At the rMS-RPBEl level, the Au(Co) defect (site 1 of 3) in orthorhombic B4Co5Hf2 (Fmmm) (1 in 15) (remark: doubtful: it includes the strain energy of another functional's geometry) shows a substitution energy of 2.61 eV.
At the DFT (r2SCAN) level, C substituting for N (site 2 of 3) in Hf3Zr2TiN6 (P-3m1) (1 in 24) shows a substitution energy of 1.35 eV.
According to DFT (r2SCAN), Pb substituting for As in MnPd5As (P4/mmm) (1 in 4) has a substitution energy of 1.58 eV.
According to SCAN, the Ti(Sc) defect (site 1 of 3) in rhombohedral S3Sc2 (R-3) (1 in 12) (remark: doubtful: it includes the strain energy of another functional's geometry) has a substitution energy of 1.79 eV.
According to OFR2, the Pb(Ga) defect (5-fold site) in orthorhombic Ga3La2NiPt4 (C222) (1 in 9) (remark: doubtful: it includes the strain energy of another functional's geometry) has a substitution energy of 1.40 eV.
According to DFT (PBEsol), the Pd(Au) defect (site 2 of 3) in orthorhombic AlAu4Ga3La2 (C222) (1 in 12) has a substitution energy of -0.27 eV.
According to rev-vdW-DF2, the Se(P) defect in orthorhombic As5P (Aem2) (1 in 6) has a substitution energy of 0.15 eV.
According to DFT (LDA), the P(N) defect (next to 1 Y and 5 Zr) in tetragonal N3YZr2 (I4/mmm) (1 in 15) (remark: doubtful: it includes the strain energy of another functional's geometry) has a substitution energy of 3.13 eV.